amorphous indium gallium oxide with an atomic In:Ga ratio of 1:1, Ga atom (with a share of the trapped electrons; neighbours O at 1.89, 1.93 and 1.96 Å; nearest metal In at 2.77 Å; 1.69 Å from the defect) at an O vacancy with one H 3.2 Å away (charge -1; as H on metal; the missing O was bonded to 3 In and 1 Ga; the metals nearest to the vacant site are Ga at 1.7 Å, In at 1.8 Å, In at 2.5 Å, Ga at 3.6 Å and Ga at 3.7 Å) by r²SCAN (remark: a learned potential made the glass; metals trap two of the electrons, and in HSE06 such forms are almost never as stable as charge +1) -> sphere-projected s population difference for the same atom (defective minus defect-free) 0.13
amorphous indium gallium oxide with an atomic In:Ga ratio of 1:2, Ga atom (with a share of the trapped electrons; neighbours O at 1.84 and 2.07 Å; nearest metal In at 2.75 Å; 0.8 Å from the defect) at an O vacancy with one H 2.7 Å away (charge -1; as H on metal; the missing O was bonded to 1 In and 2 Ga; the metals nearest to the vacant site are Ga at 0.8 Å, In at 2.3 Å, Ga at 2.8 Å, Ga at 3.2 Å and Ga at 3.5 Å) by r²SCAN (remark: a learned potential made the glass; metals trap two of the electrons, and in HSE06 such forms are almost never as stable as charge +1) -> sphere-projected s population difference for the same atom (defective minus defect-free) 0.29
amorphous indium gallium oxide with an atomic In:Ga ratio of 1:5, Ga atom (with a share of the trapped electrons; neighbours O at 1.94, 1.99 and 2.13 Å; nearest metal Ga at 2.92 Å; 1.89 Å from the defect) at an O vacancy (charge 0; the missing O was bonded to 3 Ga; nearest metals Ga at 1.9 Å, Ga at 2.2 Å, Ga at 2.4 Å, Ga at 2.6 Å and Ga at 3.9 Å) by r²SCAN (remark: a learned potential made the glass) -> sphere-projected s population difference for the same atom (defective minus defect-free) 0.23
amorphous gallium zinc oxide with an atomic Ga:Zn ratio of 1:1, Zn atom (with a share of the trapped electrons; neighbours O at 1.97, 2.03 and 2.09 Å; nearest metal Ga at 2.43 Å; 1.87 Å from the defect) at an O vacancy with one H 2.8 Å away (charge -1; as H on metal; the missing O was bonded to 2 Ga and 1 Zn; the metals nearest to the vacant site are Ga at 1.5 Å, Zn at 1.9 Å, Ga at 2.1 Å, Zn at 3.3 Å and Ga at 3.4 Å) by r²SCAN (remark: a learned potential made the glass; metals trap two of the electrons) -> sphere-projected s population difference for the same atom (defective minus defect-free) 0.09